First-principles data

We ran transition-state theory on RPBE//r2SCAN+rVV10 on the reaction SiHCl* → Si* + HCl(g) (elimination from an adsorbed fragment; the group's Cl leaves with one of its own H atoms) bridging neighbouring atoms of two dimers in one row (Ge and Ge) on otherwise H-covered Si(001)-2×1, with its top layer of Ge (2.36 nm² cell) (remark: not checked against measurements) and found that its log10 k (k in s⁻¹) at 400 °C is -3.3, its log10 k (k in s⁻¹) at 600 °C is 0.7, its log10 k (k in s⁻¹) at 800 °C is 3.2 and its log10 k (k in s⁻¹) at 1000 °C is 4.9.
We ran transition-state theory on r2SCAN+rVV10 on the reaction SiH3CH3(g) → SiH2CH3* + H* (dissociative adsorption) at the two atoms of one dimer (bare Si and bare Si) on otherwise Cl-terminated Si(001)-(2×1) (2.36 nm² simulation cell) (remark: this method missed its lab check on barriers) and found that its log10(k/s⁻¹) from the adsorbed state at 800 °C is 11.3 and its log10(k/s⁻¹) from the adsorbed state at 1000 °C is 11.5.
We ran transition-state theory on r2SCAN+rVV10 on the etch step (*O)SiF3 + HF(g) + HF(g) → *OH + HF(g) + SiF4(g) (HF breaking the last Si-O back bond, with a second HF as the proton's relay; once the site has reacted with 2 HF) on amorphous SiO2 (4.1 OH/nm²) (1.45 nm² cell, Si site starting with 1.56, 1.57 and 1.57 Å bonds to F and one 1.60 Å bond to O) (remark: this method missed its lab check on barriers; a higher saddle may lie on the way; one patch of a glass that a learned potential made; one site of one small amorphous model; the products lie above the transition state; the surface is metastable, as it has a lower form) and found that its log10(k/s⁻¹) from the adsorbed state at 25 °C is -2.5, its log10(k/s⁻¹) from the adsorbed state at 250 °C is 3.2 and its log10(k/s⁻¹) from the adsorbed state at 600 °C is 6.2.